DFT results

La₂O₇TaY (#65) | SCAN | cell volume per atom 14.6 Å3/atom